Computed values

1. Zr₂TiNi₄Sb₄ (space group I4̄2m), electron transport: r2SCAN+SOC (remark: The undoped crystal's own electrons and holes change the coefficient by 10 μV/K or more up to 10¹⁸ per cm³ at 600 K and up to 10¹⁹ at 900 K, and the second set's often at heavier doping and lower temperature too. Those values hang on the gap, and on giving electrons and holes the same relaxation time. HSE06 gives these bands a gap of 0.69 eV) thermopower at 300 K for a doping level of 1e+18 cm⁻³ -570 μV K⁻¹, thermopower at 300 K for a doping level of 1e+19 cm⁻³ -374 μV K⁻¹, thermopower at 300 K for a doping level of 1e+20 cm⁻³ -192 μV K⁻¹, thermopower at 300 K for a doping level of 1e+21 cm⁻³ -70 μV K⁻¹
2. NdSb (space group Fm3̄m), electron transport: DFT-HSE06 thermopower at 300 K for a doping level of 1e+18 cm⁻³ -3 μV K⁻¹, thermopower at 300 K for a doping level of 1e+19 cm⁻³ -3 μV K⁻¹, thermopower at 300 K for a doping level of 1e+20 cm⁻³ -4 μV K⁻¹, thermopower at 300 K for a doping level of 1e+21 cm⁻³ -9 μV K⁻¹
3. CsAgCl2 (space group P4/nmm), holes: r2SCAN+SOC thermopower at 300 K for a doping level of 1e+18 cm⁻³ 690 μV K⁻¹, thermopower at 300 K for a doping level of 1e+19 cm⁻³ 492 μV K⁻¹, thermopower at 300 K for a doping level of 1e+20 cm⁻³ 293 μV K⁻¹, thermopower at 300 K for a doping level of 1e+21 cm⁻³ 99 μV K⁻¹
4. Sr₃InP₃ (space group Pnma), electron transport: r2SCAN+SOC thermopower at 300 K for a doping level of 1e+18 cm⁻³ -434 μV K⁻¹, thermopower at 300 K for a doping level of 1e+19 cm⁻³ -242 μV K⁻¹, thermopower at 300 K for a doping level of 1e+20 cm⁻³ -91 μV K⁻¹, thermopower at 300 K for a doping level of 1e+21 cm⁻³ -15 μV K⁻¹